First-principles data

At the r2SCAN+rVV10//rev-vdW-DF2 level, COOH/Mo(321) (remark: the same calculation in rev-vdW-DF2 missed its lab check) shows an energy of formation from H2O(g), CH4(g) and H2(g) of 0.41 eV. According to RPBE//rev-vdW-DF2, CH3CH2C(C)(O)CHCC adsorbed on Ru(10-15) (remark: the same calculation in rev-vdW-DF2 missed its lab check) has an energy of formation from CH4(g), H2O(g) and H2(g) of 8.46 eV. According to optB88-vdW//rev-vdW-DF2, CCHCHCHCCCH2CO/Rh(211) (remark: the same calculation in rev-vdW-DF2 missed its lab check) has an energy of formation from CH4(g), H2O(g) and H2(g) of 7.55 eV. At the DD-PBE0 level, N on O's site in amorphous In-Ga-Zn oxide (In:Ga:Zn = 1:2:1) (at an O site originally bonded to Ga at 1.88 Å, Ga at 1.93 Å, Ga at 1.98 Å, Fermi level at the conduction band minimum, against ½N2 and ½O2) (remark: a learned potential made the glass; not checked against measurements, and a related check on crystals missed; a single hole may be bound too weakly; one site in one model) shows a defect formation energy E^f[X^q] for q = 0 of 4.69 eV. At the DD-PBE0 level, O at an interstitial site in a-InGaZnO4 (at a site where it rests at charge 0 as a peroxide ion, with O bonded to Ga at 1.91 Å, Ga at 2.08 Å, and O bonded to Zn at 2.00 Å, In at 2.17 Å, Fermi level at the conduction band minimum, against ½O2) (remark: a learned potential made the glass; not checked against measurements, and a related check on crystals missed; a single hole may be bound too weakly; one site in one model; a lower form of another sort isn't counted) shows a defect formation energy E^f[X^q] for q = -1 of 0.20 eV. According to r2SCAN+rVV10//rev-vdW-DF2, MoHCp adsorbed on Mo/N-terminated β-Mo2N(001) (remark: the same calculation in rev-vdW-DF2 missed its lab check) has an E_form (ref. Mo(s), CH4(g), H2(g)) of 4.80 eV.